amorphous InGaZnO4 (cooled at 3 K/ps), O atom (bonded to 2 In and 1 Ga; to 2 In and 2 Ga without the defect; 2.62 Å from the defect) at an O vacancy (charge 0; the missing O was bonded to 3 Ga; nearest metals Ga at 1.7 Å, Ga at 1.9 Å, Ga at 2.4 Å, Ga at 2.8 Å and Zn at 3.3 Å)
functional: HSE06 on r2SCAN geometries
remark: such values missed their lab check; a learned potential made the glass
¹⁷O quadrupolar coupling constant C_Q: 3.82 MHz